OH-terminated α-Al2O3(0001) with 15.3 bridging OH nm⁻², band of the symmetric Si-C stretch of CH3 bonded to Si (one mode per cell) at the reacting site before the step O-SiMe3* + Al2Me6 → O-Al2Me5* + SiMe4 (earlier: SiMe3(NMe2) binds at O-H and loses NMe2 as HNMe2), lateral cell size 1.4 nm²; PBEsol (remark: not checked against measurements); integrated IR absorption intensity per cell, polarised along the surface normal: 5.3 km/mol
clean copper (110) surface, ordered monolayer of the amine C18H39N (R-NH2 → RNH2*, R = octadecyl), 4.46 × 10¹⁴ molecules/cm², 2 per cell; rev-vdW-DF2 (remark: this kind of calculation missed its lab check); molecular layer thickness, taken as the vertical distance from the uncoated surface's top atom to the layer's top atom, H not counted: 20.1 Å
Al3Os2 [I4/mmm], freestanding 1.27-nm-thick (101)-oriented thin film, 21 atomic planes, both surfaces truncated at the Al plane 0.59 Å above the next Al plane; RPBE on rescaled r2SCAN geometries (remark: not checked against measurements); formation energy per atom relative to the bulk compound at 0 K (chemical potential of excess atoms taken from aluminum metal): 0.216 eV/atom; excess energy normalised by nominal surface area (T = 0 K, extra atoms referred to aluminum metal): 1.58 J/m²
wurtzite GaN [P63mc], Mn on Ga's site next to a vacancy of Ga, charge +1, spin 2, about C1 symmetry, nucleus: Ga with 4 N at 1.93 to 1.95 Å, 5.17 Å from the atom with the most spin; HSE06 (remark: a state with opposed spins is lower; the ground state is unsure); ⁶⁹Ga quadrupole coupling constant: 9.56 MHz; EFG asymmetry parameter η: 0.44; spin-up minus spin-down electron count in the atom's Voronoi cell: -0.004 electrons; PAW-sphere s spin population of the atom: -0.006 electrons; p-orbital spin population in the atom's PAW sphere: -0.010 electrons; atomic d spin population ρ_d (PAW sphere): 0.009 electrons
titanium monosilicide [Pnma], La in solid solution, chemical potentials bounded by the elemental phases or spontaneous vacancy formation, competing compounds not considered; RPBE on r2SCAN geometries (remark: the same calculation in r2SCAN missed its lab check; this route is in doubt); equilibrium activation energy for diffusion by the Si vacancy mechanism, relative to its most stable site (Ti-rich limit): 2.38 eV; Si-rich equilibrium activation enthalpy of diffusion via V_Si, with its most stable site as the zero of energy: 6.82 eV
SiO2 (amorphous, surface OH: 4.1 nm⁻²), band of the Si-O stretch of OH bonded to Si (3 modes per cell) at the reacting site before the step O-H* + SiMe3Cl → O-SiMe3* + HCl, lateral cell size 1.5 nm²; PBEsol (remark: one small patch, and a learned potential made the glass); average length of the bonds undergoing the stretching vibration: 1.627 Å
beta-Ga2O3 [C2/m], Mg on Ga's site next to interstitial Ga, charge +1, spin 1/2, on the Ga site with 6 O at a mean 2.00 Å, about C1 symmetry, nucleus: Ga with 4 O at 1.82 to 2.02 Å and 1 Ga at 2.48 Å, part of the defect, 2.48 Å from the atom with the most spin; r2SCAN on HSE06 geometries (remark: this charge is never the stable one); ⁶⁹Ga quadrupole coupling constant: -27.7 MHz; spin-up minus spin-down electron count in the atom's Voronoi cell: 0.154 electrons
elemental silicon, In–Au complex (In_Si–Au_Si), lowest-energy configuration for each charge state; r²SCAN; relaxation volume at charge +1, Fermi level at the top of the valence band: 14.0 Å3; relaxation volume (charge state +1, electron reservoir at the CBM): 11.2 Å3; lower bound over defect orientations of the formation energy change per unit tensile biaxial strain in the (001) plane, charge +1, Fermi level at VBM: -142 meV/%; biaxial strain coefficient of the defect formation energy ((001) plane, tensile positive), highest value over all orientations, charge state +1, Fermi energy at the valence-band edge: -90 meV/%; dE_f/dε for uniaxial stress ∥ [110] (ε > 0 in tension, q = +1, E_F = E_VBM, min. over orientations): -124 meV/%; strain coefficient of the formation energy (tension positive) for uniaxial loading along [110] with free lateral relaxation, most positive over orientations, charge +1, Fermi level at E_V: -9 meV/%
Ge-Ge bond oxidation of GeH2(OH)-GeH3 (germanium cluster model) by H2O2 with NH3 in aqueous solution, 1 mol dm⁻³ preassociated etchant, 3 further water molecules treated explicitly, oxidation in one elementary step; LC-ωPBE-D3(BJ)/SMD//B3LYP-D4 (remark: this method missed its lab check); reactant-complex free energy at 25 °C, referenced to the free reactants: 17.9 kJ mol⁻¹; TS free energy vs. isolated reactants (2 new Ge-O bonds, Ge-Ge and O-O cleaved, H transfer) at 25 °C: 139.2 kJ mol⁻¹; ΔG of the product complex vs. separated reactants (25 °C): -348.8 kJ mol⁻¹
pristine Mo(110), band of the antisymmetric Mo-O stretch of O bonded to three Mo (the lower in wavenumber of 2 such; one mode per cell) at the reacting site after the step OMe* → O* + CH3* (earlier: OMe is adsorbed alone), lateral cell size 1.1 nm²; r2SCAN+rVV10 (remark: such values missed their lab check in r2SCAN+rVV10; the product may have lower forms); harmonic normal-mode frequency: 338 cm^-1; harmonic freq. (deuterated, H → D): 337 cm^-1
hafnium diboride [P6/mmm], vacancy-assisted Zn migration, occupying the Hf lattice site, associated with a missing Hf atom; RPBE on r2SCAN geometries (remark: not checked against measurements; may not be converged with the cell's size); solute–vacancy binding enthalpy at 0 K (positive when the pair is bound): -0.18 eV
zinc monoxide, Sn–Mg complex (Sn_Zn–Mg_Zn), charge +1, spin 1/2, about Cs symmetry, nucleus: O with 4 Zn at 1.96 to 1.99 Å, 3.79 Å from the atom with the most spin; PBEsol on HSE06 geometries (remark: probably depends on the cell's size); isotropic ¹⁷O HFCC: -17.0 MHz; ¹⁷O anisotropic hfi parameter (A∥ − a)/2: -0.59 MHz; eQV_zz/h at the ¹⁷O nucleus: -0.35 MHz; spin-up minus spin-down electron count in the atom's Voronoi cell: 0.008 electrons
tetragonal germanium(IV) oxide, As–As complex (As_Ge–As_Ge), charge +1, spin 1/2, about C2v symmetry, nucleus: Ge with 6 O at 1.86 to 1.91 Å, 3.44 Å from the atom with the most spin, mean of 2 alike; HSE06 (remark: this charge is never the stable one; the isotropic part lacks core polarization); smallest-magnitude principal value of the ⁷³Ge hyperfine tensor: -16.9 MHz; ⁷³Ge principal hyperfine coupling constant of intermediate magnitude: -16.9 MHz; principal component of A(⁷³Ge) with the largest absolute value: -17.9 MHz
amorphous In-Ga-Zn oxide (In:Ga:Zn = 1:1:4), Zn atom (with a share of the trapped electrons; neighbours O at 2.03, 2.06 and 2.06 Å; nearest metal Zn at 2.45 Å; 2.31 Å from the defect) at interstitial H (charge -1; as a hydroxyl; nearest metals Zn at 2.3 Å, Zn at 2.5 Å, Zn at 2.5 Å, Zn at 2.6 Å and Zn at 2.9 Å); r2SCAN ΔSCF (remark: not checked against measurements; a learned potential made the glass; metals trap two of the electrons, and in HSE06 such forms are almost never as stable as charge +1; includes a lasting rearrangement of the glass; without the cell's charged background, about 0.2 eV higher per unit of positive charge); E_B(Zn 2p) − ⟨E_B(Zn 2p, defect-free film)⟩: 0.28 eV
gas-phase reaction HfCp2Cl2 + cyclo[NHSiH2NHSiH2] → Hf(NHSiH2NHSiH2(cyclo[CHCHCHCHCH]))CpCl2, second reactant: a molecular model of a silazane ring of two Si; surface modeled: silicon nitride; transition-state theory with Eckart tunneling on r2SCAN-D4//ωB97X-D3(BJ) (remark: not checked against measurements; another of the model's groups binds in the highest saddle, which may lie too low; a structure keeps a stray imaginary mode; part of the path wasn't followed, so the barrier may be higher); log10(k_∞/cm³ molecule⁻¹ s⁻¹) at 100 °C: -26.4; log10(k_∞/cm³ molecule⁻¹ s⁻¹) at 200 °C: -24.3; log10(k_∞/cm³ molecule⁻¹ s⁻¹) at 300 °C: -22.9; log10(k_∞/cm³ molecule⁻¹ s⁻¹) at 400 °C: -21.9
wurtzite ZnO alloyed with Ca at 8.33% of the cation sites, film orientation (0001), biaxial strain +3%, one Zn44Ca4O48 SQS, switching path: uniform, via layered hexagonal; r2SCAN+rVV10 (remark: not checked against measurements); ferroelectric switching barrier: 92.0 meV per formula unit; ΔE between final and initial polarization states, E_final − E_initial, with dopants kept on their original sites: 0.1 meV per formula unit; ½ΔP on switching, c-axis component: 66.2 μC cm⁻²
a-SiCN:H with 21 at.% H (modeled as Si46N32C26H28), reaction Si-H + HCl → Si-Cl + H2 of one molecule with one Si-H bond, one representative site, reacting bond 1.5 Å, attacked Si coordinated by H (1.50 Å) and 3 C (1.78, 1.82, 1.97 Å), leaving H by 1 Si; r2SCAN+rVV10 (remark: not checked against measurements; the glass is a bond-switching model; this glass's gap and easiest reactions may be those of defects); energy of the pre-reaction complex relative to the gas-phase molecule and the bare glass: -0.54 eV
Si(CH3)3(OH) on W(110); detailed balance with unit sticking on rev-vdW-DF2 (remark: this method missed its lab check on binding energies); log10 of the thermal desorption rate constant k_des in s⁻¹ at 200 °C: 6.2; log10 of the thermal desorption rate constant k_des in s⁻¹ at 300 °C: 8.0; log10 of the thermal desorption rate constant k_des in s⁻¹ at 400 °C: 9.3
clean cubic TaN(100) in a distorted geometry, F atom (bonded to Ta of the surface) of reacted CF3 (split into CF2 (on Ta) and F (on Ta)), coverage = 0.65/nm2; RPBE ΔSCF on r2SCAN+rVV10 geometries (remark: its lab check passed, but had no case like this; the thin slab distorts; the surface is metastable, as it has a lower form; the slab is probably too thin, so it may be 0.4 eV off; other products may be lower); F 1s core-level binding energy (CLBE, Fermi-level reference, aligned to one measured peak): 684.22 eV
baddeleyite (zirconium(IV) oxide), Si–Ge complex (Si_Zr–Ge_Zr), charge -1, spin 1/2, about C1 symmetry, nucleus: O with 1 Ge at 1.82 Å and 2 Zr at 2.11 to 2.18 Å, 1.82 Å from the atom with the most spin; r2SCAN on HSE06 geometries (remark: this charge is never the stable one); eQV_zz/h at the ¹⁷O nucleus: -4.67 MHz; spin-up minus spin-down electron count in the atom's Voronoi cell: 0.060 electrons
indium gallium zinc oxide [P2/m], substitutional Re impurity at the Ga site, Ga and Zn ordered in rows, charge +2, spin 1, about Cs symmetry, nucleus: In with 6 O at 2.13 to 2.25 Å, 3.69 Å from the atom with the most spin, mean of 2 alike; r2SCAN on HSE06 geometries (remark: the sign means little, as η is near 1); ¹¹⁵In nuclear quadrupole coupling constant: 149 MHz
gaseous BMe2(iPr), name: isopropyldimethylborane; binary-encounter-Bethe (BEB) theory on G0W0 levels//ωB97X-D3(BJ) (remark: not checked against measurements); electron energy at the peak of the ionisation cross section: 71 eV
aqueous-phase rupture of the Si–H bond of SiH3-H by the HF2⁻ anion, with the NH4⁺ cation, 3 additional explicit water molecules, 1 M preassociated etchant, associative pathway; r2SCAN-D4/SMD//B3LYP-D4 (remark: this method missed its lab check); reactant-complex free energy at 25 °C, referenced to the free reactants: 23.2 kJ mol⁻¹; Gibbs activation energy ΔG‡ of TS1 measured from the separate reactants (2 H transfers with formation of the Si-F bond, 25 °C): 67.1 kJ mol⁻¹; G(adduct intermediate) − G(separated reactants) at 25 °C: 61.1 kJ mol⁻¹; ΔG_TS2 (Si-H breaking + H transfer, T = 25 °C, relative to the free reactants): 61.2 kJ mol⁻¹; ΔG of the product complex vs. separated reactants (25 °C): -54.8 kJ mol⁻¹
gas-phase ion-pair formation e⁻ + Si(OMe)3(acac) → Si(OMe)2(acac)⁺ + OCH3⁻ + e⁻, acac: acetylacetonato; B2GP-PLYP-D3(BJ)//ωB97X-D3(BJ) (remark: not checked against measurements); thermodynamic threshold (T = 0 K): 6.99 eV